Computed values

PBEsol ΔSCF on r2SCAN+rVV10 geometries run on clean, distorted cubic TaN(100) surface, Ta atom (bonded to 5 Cl, and to N and 2 Ta of the surface) of intact adsorbed TaCl5, coverage 0.65 per nm² (remark: not checked against measurements; the thin slab distorts; the surface is metastable, as it has a lower form; the slab is probably too thin, so it may be 0.4 eV off; less sure for a transition metal in a compound) finished: work-function-corrected Ta 4f7/2 binding energy shift vs. Ta with 5 bonded Cl neighbours in TaCl5 vapour (Φ of the adsorbate-free surface added) = -6.18 eV
r2SCAN ΔSCF on r2SCAN+rVV10 geometries run on Ru(0001), with a full layer of H in fcc hollows, Ta atom (in C16H40N4Ta, which has no bond to the surface; bonded to 4 N) of reacted Ta(NtBu)(NEt2)3 (turned into C16H40N4Ta (with H from the slab, with no bond to the surface)), coverage 0.63 per nm² (remark: not checked against measurements; other products may be lower; a charge-transfer final state, so the main line may lie higher; less sure for a transition metal in a compound) finished: core-level Ta 4f7/2 binding-energy shift (relative to Ta bonded to 4 N in gaseous Ta(NtBu)(NEt2)3, after adding the adsorbate-free surface's work function) = 1.07 eV, final-state (screening) part of the Ta 4f7/2 shift (relative to Ta bonded to 4 N in gaseous Ta(NtBu)(NEt2)3, after adding the adsorbate-free surface's work function) = -1.39 eV
RPBE ΔSCF on r2SCAN+rVV10 geometries run on clean W(110) surface, Ta atom (bonded to 5 N, and to 3 W of the surface) of intact adsorbed Ta(NMe2)5, coverage 0.88 per nm² (remark: not checked against measurements; partly dissociated, with a bond stretched by over 18%; at best metastable, as a reacted form is lower; less sure for a transition metal in a compound) finished: core-level Ta 4f7/2 binding-energy shift (relative to Ta bonded to 5 N in gaseous Ta(NMe2)5, after adding the adsorbate-free surface's work function) = -0.64 eV